First-principles data

HISS + transition-state theory with a kT/h prefactor predicts that a Si dangling bond with three Si back-bonds in the near-interface region of Si(001) covered by HfSiO4 (0.5 Å into the Si from interface 2, the lower (001) face of Si against HfSiO4, total charge +1, reaction: Si-H → bare Si + H in a nearby bond) (remark: one path at one site in one model; the same calculation in HSE06 missed its lab check) has a decadic logarithm of the ZPVE-corrected rate constant of the reverse reaction in s⁻¹ at 125 °C of 5.4 and a decadic logarithm of the ZPVE-corrected rate constant of the reverse reaction in s⁻¹ at 400 °C of 8.7.